First-principles data

[RPBE on rescaled r²SCAN geometries] tetragonal TiAl (space group P4/mmm), freestanding 1.28-nm-diameter nanowire oriented along the [100] direction, 4-atom-cell indexing, 32-atom axial period of stoichiometry Al₁₆Ti₁₆ (remark: this method missed its lab check on elements' work functions): work function = 3.67 eV
[optB88-vdW//rev-vdW-DF2] reaction Ti(C6H6)2* → Ti(cyclo[CCHCHCHCHCH])(C6H6)* + H* on N/Ti-terminated TiN(100) (remark: the same calculation in rev-vdW-DF2 missed its lab check; the barrier may be too low, as DFT didn't follow the whole path): activation energy from the adsorbed reactant = 0.99 eV, ETS − E(gas-phase reactant) = -0.10 eV
[r²SCAN+rVV10] a bilayer of GaSe-type Ga2SSe (S-Ga-Ga-Se from the bottom) on GaSe sliding from AbbA BccB to AbbA CaaC stacking, sites lettered from the bottom, anions in capitals, strained to a common lattice (remark: not checked against measurements): interlayer binding energy (in AbbA BccB stacking) = 14.96 meV/Å², sliding barrier (out of AbbA BccB stacking) = 15.00 meV per unit cell, sliding barrier per area (out of AbbA BccB stacking) = 1.261 meV/Å², sliding barrier (out of AbbA CaaC stacking) = 13.43 meV per unit cell
[r2SCAN] a-InGaZnO (In:Ga:Zn = 1:2:1), O atom (bonded to 2 In, 1 Ga and 1 Zn; 3.85 Å from the defect) at interstitial H (charge -1; as a hydroxyl; nearest metals Ga at 2.5 Å, Ga at 2.5 Å, Ga at 2.8 Å, In at 2.8 Å and In at 3.0 Å) (remark: such values missed their lab check; a learned potential made the glass; it may ionize in a larger cell; metals trap two of the electrons, and in HSE06 such forms are almost never as stable as charge +1; includes a lasting rearrangement of the glass): ¹⁷O quadrupole coupling C_Q (eQV_zz/h) = -2.80 MHz, electric field gradient asymmetry parameter = 0.50
[optB86b-vdW on r²SCAN geometries] IrSi (space group Pnma), Ta on Ir's site (remark: not checked against measurements): Ta impurity formation energy, referenced to bulk Ta and bulk Ir = 0.70 eV
[r²SCAN-D4//ωB97X-D3(BJ)] gas-phase ion-pair formation e⁻ + NbF5(PMe3) → NbF5⁻ + PMe3⁺ + e⁻ (remark: not checked against measurements): thermodynamic energy threshold E_thr at 0 K = 7.12 eV
[B3LYP-D4/C-PCM] second transition state in the aqueous cleavage of the Si-H bond of Si(OH)-H on an edge of a ten-atom cage cut from silicon and capped with H, as on a (100) face (a cluster model of silicon) by OH⁻ with N(CH3)4⁺, 3 further explicit waters, etchant at 1 mol/L, its parts already together, associative path; at this point: Si-H breaks and H transfer: d(Si–H) for the bond to the leaving group = 2.556 Å, imag. freq. (abs. value) = 165 cm^-1
[HSE06 on r²SCAN+rVV10 geometries] polar orthorhombic (Pca21) ZrO2 with Ce on 12.5% of the cation sites, (111) film at -2% biaxial strain, one quasi-random Zr28Ce4O64 cell, uniform polarization reversal through the tetragonal structure: calculated E_gap (at the transition state) = 4.08 eV
[rev-vdW-DF2] cleavage of adsorbed AlI₃ to adsorbed AlI₂ plus adsorbed I on Al/Ni-terminated NiAl(110) precovered to 2.4 dmap per nm², 1.64 nm² cell, dmap: 1-dimethylamino-2-propoxide (remark: this method missed its lab check on clean surfaces' barriers; the layer has a lower arrangement that the search missed; the saddle has no imaginary mode on a rigid slab; any barrier to entering the layer is left out): ETS − E(gas-phase reactant) = -1.18 eV
[ωB97M-V/SMD//B3LYP-D4] rupture of the Si–N linkage of Si(NHSiH₃)₂(NH₂)–NH₂ (a molecular model of silicon nitride) by HF and H₃O⁺ acting together in water, reactants plus 3 explicit H2O, preformed etchant complex conc. 1 M, associative mechanism (remark: this method missed its lab check; the change with temperature is unreliable; rough, as its top isn't a saddle; ωB97M-V's Si-N barriers are far below those from measured etch rates): log10(k_Eyring/s⁻¹) per bond at 80 °C with 1 mol/L pre-associated etchant = 8.0
[HSE06] zircon-type HfSiO₄, vacancy-Si pair (V_O–Si_Hf), charge +1, spin 1/2, about Cs symmetry, nucleus: O with 1 Si at 1.62 Å and 2 Hf at 2.12 to 2.28 Å, 1.62 Å from the atom with the most spin, mean of 2 alike (remark: this charge is never the stable one): oxygen-17 hyperfine interaction tensor eigenvalue closest to zero = -24.3 MHz, oxygen-17 hyperfine interaction tensor eigenvalue with the middle absolute value = -25.0 MHz, ¹⁷O A-tensor eigenvalue of largest magnitude = -52.8 MHz, core contribution to the ¹⁷O Fermi contact term = 7.07 MHz
[LAK] magnesium on hafnium's site in a stack of monoclinic HfO₂(010) sandwiched between Mo(110) electrodes, interface 1, 2.8 Å from the electrode's outermost plane, site bonded to 1 Mo and 5 O, 9.4×10¹³ /cm² (remark: one site in one model; includes another atom's leaving its site; another form of the defect shifts it differently; only its sign was checked against measurements): Δφbn (positive if EWF rises) = 0.02 eV
[harmonic transition-state theory on RPBE//rev-vdW-DF2] decomposition of SiClI* into SiI* and Cl* over Si/Ti-terminated TiSi₂(131) in the C54 phase (lattice constants ordered a < b < c) (remark: no saddle was found on the path): log10 k_fwd (s⁻¹) at 200 °C = 13.0, log10 k_fwd (s⁻¹) at 300 °C = 13.1, log10 k_fwd (s⁻¹) at 400 °C = 13.1, log₁₀(k_−1/s⁻¹), reverse step, per site with θ = 1 for each reacting adsorbate, T = 300 °C = 7.2
[r²SCAN+rVV10//rev-vdW-DF2] H₂O* → OH* + H* on Ir(211) at a MeCp precoverage of 1.6 nm⁻², simulation cell of 1.82 nm² in the surface plane (remark: the same calculation in rev-vdW-DF2 missed its lab check on clean surfaces' barriers): activation energy from the adsorbed reactant = 0.60 eV, Ea,rev (from separately adsorbed products) = 1.47 eV
[harmonic transition-state theory on RPBE//rev-vdW-DF2] I elimination from adsorbed SiF₂I₂ to adsorbed SiF₂I on Si-terminated ZrSi₂(021) (lattice axes c < a < b) (remark: the saddle has no imaginary mode on a rigid slab; the saddle is mainly another motion than the bond's breaking): log₁₀(k_−1/s⁻¹), reverse step, per site with θ = 1 for each reacting adsorbate, T = 300 °C = -1.8, common logarithm of the reaction probability per molecule striking the surface from the gas at 300 °C = -8.9
[HSE06 ΔSCF on r²SCAN geometries] α-SnO (space group P4/nmm), N-F pair (N_O–F_O), charge 0, atom: N with 4 Sn at 2.16 to 2.20 Å, 1 F at 2.75 Å and 3 O at 2.78 Å, part of the defect (remark: such values missed their lab check): N 1s BE shift referenced to the nitrogen-on-oxygen defect with charge -1 = 0.30 eV
[r²SCAN with semicore states] non-crystalline In-Ga oxide of metal composition In:Ga = 3:1, O atom (bonded to 3 In at 2.08 to 2.24 Å), no defects, quench #6 (remark: such values missed their lab check; a learned potential made the glass): ¹⁷O quadrupole coupling C_Q (eQV_zz/h) = 4.97 MHz
[r²SCAN-D4//ωB97X-D3(BJ)] gas-phase dissociative ionization e⁻ + In(NH2)(NHtBu)2 → In(NH2)(NHtBu) + NHtBu⁺ (rearranged) + 2 e⁻ (remark: not checked against measurements): thermodynamic energy threshold E_thr at 0 K = 7.53 eV
[ωB97M-V/SMD//B3LYP-D4] aqueous cleavage of the Si-O bond of Si(OSiH3)2(CH3)-OSiH3 (a cluster model of a low-k organosilicate) by water (helped by acetic acid), 3 extra explicit H2O, [etchant] = 1 M, associative pathway (remark: this method missed its lab check): gas-phase ΔEel part of the activation Gibbs energy at 25 °C = 33.0 kJ mol⁻¹, contribution of implicit solvation to the free energy of activation at 25 °C = 8.0 kJ mol⁻¹, ΔZPE‡ at 25 °C = -4.4 kJ mol⁻¹, thermal enthalpy correction to ΔG‡ (excluding ZPE) at 25 °C = -3.1 kJ mol⁻¹, entropic barrier −TΔS‡ at 25 °C = 63.6 kJ mol⁻¹
[r²SCAN+rVV10] Os/TaC(100) (single adatom, bare surface) (remark: this method missed its lab check on metal adatoms): adsorption energy relative to the free atom (negative = bound) = -5.331 eV
[harmonic transition-state theory on r²SCAN+rVV10//rev-vdW-DF2] reaction Ru(C₆H₆)(chd)* → Ru(cyclo[CCHCHCHCHCH])(chd)* + H* on Ru(0001) precovered with 1.3 C₆H₆ per nm², 1.59 nm² cell, chd: 1,3-cyclohexadiene (remark: the same calculation in rev-vdW-DF2 missed its lab check on clean surfaces' barriers; an adsorbate's ring lies on the surface, and has nearly left its metal; the barrier may be too high, as the path starts above the reactants' lowest state): log₁₀(k_−1/s⁻¹), reverse step, per site with θ = 1 for each reacting adsorbate, T = 300 °C = -15.1
[r2SCAN] amorphous Ga2O3, O atom (bonded to 3 Ga; 3.55 Å from the defect) at interstitial H (charge -1; as a hydroxyl; nearest metals Ga at 2.5 Å, Ga at 2.5 Å, Ga at 2.7 Å, Ga at 3.2 Å and Ga at 3.2 Å) (remark: not checked against measurements; a learned potential made the glass; metals trap two of the electrons; without the cell's charged background, about 0.2 eV higher per unit of positive charge; with the core hole its sign may differ): initial-state O 1s core-level shift (CLS) from the mean O binding energy in the defect-free film = -0.41 eV, initial-state contribution to the O 1s binding energy shift, referenced to the same atom with no defect present = -0.59 eV
[HSE06-D3(BJ)//r²SCAN+rVV10] (110) ZnF₂ with one additional ZnF₂ unit, ligand transfer F* + AlCl(CH3)2 → Cl* + AlF(CH3)2, which hands Cl to the added Zn atom (originally bonded to 5 F), lateral cell area of 1.65 nm² (remark: not checked against measurements; the product has a lower form): ΔE_rxn (separated reactants → separated products) = -0.40 eV, desorption energy of the volatile product = 2.07 eV
[DD-r²SCAN] β-Si3N4 (space group P63/m), Mg on Si's site next to Ti on Si's site, in its lowest form at each charge (remark: not checked against measurements): (−/2−) defect level above the top of the valence band = 1.92 eV, d(ET − EV)/dp, -1/-2 level = 1 meV/GPa, d(EC − ET)/dp, -1/-2 level = 14 meV/GPa